Simulation summary

r²SCAN+U run on monoclinic NiK2F5 in P2_1/c, #14 finished: lowest Γ-point optical phonon frequency across both magnetic orders = 24 cm⁻¹, Γ-point spin-phonon shift = 28 cm⁻¹
r²SCAN+U run on tetragonal MoCrMgO4 in P4_122, #91 finished: lowest Γ-point optical phonon frequency across both magnetic orders = 126 cm⁻¹, Γ-point spin-phonon shift = 65 cm⁻¹